Calculated properties

Compound & Symmetry & Theory & net magnetic moment μ [μB per atom] \\
\hline
Mo2InGaO6 & Pm & PBEsol & 0.36 \\